r2SCAN meta-GGA predicts that cleavage through a sheet of Ca on Al sites in the (01-12) plane of Al2O3 [R-3c] (corundum-type structure, 2.05 Ca per nm² or 1 per 2 primitive cells of the plane, neutral cell, cut between atomic planes 1.35 Å apart, with O outermost on both sides) has a cohesive stress at a rigid separation of 0.25 Å of 35.6 GPa, a cohesive stress at a rigid separation of 0.4 Å of 39.5 GPa, a cohesive stress at a rigid separation of 0.45 Å of 39.3 GPa, a cohesive stress at a rigid separation of 0.65 Å of 34.9 GPa, a cohesive stress at a rigid separation of 0.9 Å of 26.5 GPa and a cohesive stress at a rigid separation of 1.4 Å of 13.0 GPa.

r2SCAN meta-GGA predicts that brittle cleavage parallel to the (310) crystallographic plane of C [Fd-3m] (each fracture surface keeps part of the same atomic plane) (remark: this cut was chosen for its relaxed work, and a flat one may break fewer bonds) has a cohesive stress at a rigid separation of 0.15 Å of 95.8 GPa, a cohesive stress at a rigid separation of 0.3 Å of 153.9 GPa, a cohesive stress at a rigid separation of 0.45 Å of 183.2 GPa, a cohesive stress at a rigid separation of 0.56 Å of 190.9 GPa, a cohesive stress at a rigid separation of 0.6 Å of 191.4 GPa and a cohesive stress at a rigid separation of 0.8 Å of 134.6 GPa.